Q: What does r2SCAN+U+rVV10 give for AgMnSbO₄F₂ (No. 14)?
A: The calculated band gap is 1.34 eV.

Q: What does DFT-HSE06 give for Cs₉MgAs₈Cl₇ (No. 111)?
A: The calculated band gap is 1.84 eV.

Q: What does DFT-HSE06 give for bonattite (CuSO₄·3H₂O)?
A: The calculated band gap is 4.31 eV.

Task: estimate the DFT-HSE06 result for ScF3 (P6322).
Answer: calculated band gap 9.13 eV